Calculated properties

Crystal; Symmetry; Case; Method; Surface energy γ [J/m^2]
Mn4Pd; #87; (001) surface; DFT (r2SCAN); 1.72